First-principles data

DFT-PBEsol run on AlP (Pa-3), neutral P vacancy, 32-atom cell finished: net μ_spin per cell = 0.998 μ_B, max. atomic spin moment ms = 0.043 μ_B
DFT-PBE run on tetragonal PbTiO3 (P4mm), H substituting for O (next to 1 Ti), 16.7% H (remark: doubtful: the moment doesn't fit the electron count, so bands are partly filled on this k-mesh) finished: net μ_spin per cell = 0.759 μ_B, max. atomic spin moment ms = 0.456 μ_B
DFT-PBEsol run on B1 BrNa, mercury-on-sodium substitution, 1-in-16 replacement finished: net μ_spin per cell = 0.926 μ_B, max. atomic spin moment ms = 0.334 μ_B
RPBE run on α-CuInSe2, titanium-on-indium substitution, Ti doping level: 25% finished: net μ_spin per cell = 0.958 μ_B, max. atomic spin moment ms = 0.853 μ_B